formula & system & theory & remark & result \\
\hline
amorphous In-Ga-Zn oxide (In:Ga:Zn = 3:2:1) & O atom (of a hydroxyl; neighbours Zn at 2.03 Å (which has 4 O), In at 2.23 Å (5 O), In at 2.24 Å (6 O); H at 0.969 Å; 0.97 Å from the defect) at interstitial H (charge +1; as a hydroxyl; nearest metals Zn at 2.3 Å, In at 2.4 Å, In at 2.6 Å, In at 2.7 Å and In at 3.5 Å) & HSE06 on r2SCAN geometries & such values missed their lab check; a learned potential made the glass & ¹⁷O quadrupole coupling constant (C_Q) -5.36 MHz; asymmetry η$_{Q}$ of the quadrupole coupling tensor 0.41 \\
a-InGaO (In:Ga = 1:2) & O atom (bonded to 3 Ga at 1.84 to 1.98 Å), defect-free, quenched sample 4 & LAK on r2SCAN geometries & such values missed their lab check; a learned potential made the glass & ¹⁷O quadrupole coupling constant (C_Q) 5.32 MHz \\
a-InGaO (In:Ga = 1:5) & O atom (bonded to 2 In and 1 Ga; 2.89 Å from the defect) at an O vacancy holding one H (charge -1; as H on metal; the missing O was bonded to 1 In and 2 Ga; nearest metals Ga at 1.8 Å, In at 2.1 Å, Ga at 2.1 Å, Ga at 3.4 Å and Ga at 3.6 Å) & DFT (r2SCAN) & such values missed their lab check; a learned potential made the glass; metals trap two of the electrons, and in HSE06 such forms are almost never as stable as charge +1 & ¹⁷O quadrupole coupling constant (C_Q) 4.37 MHz; asymmetry η$_{Q}$ of the quadrupole coupling tensor 0.43 \\